Computed values

ordered Sc0.125Al0.875N (Cm), Sr replacing Sc (Sr_Sc), atomically ordered alloy by DD-RSH-CAM (remark: this charge state isn't settled) -> shortest Sr–N separation, defect charge +2 2.28 Å, Δr(Sr) from the lattice site, q = +2 0.09 Å, shortest Sr–N separation, defect charge +1 2.25 Å, Δr(Sr) from the lattice site, q = +1 0.15 Å, shortest Sr–N separation, defect charge 0 2.26 Å, Δr(Sr) from the lattice site, q = 0 0.16 Å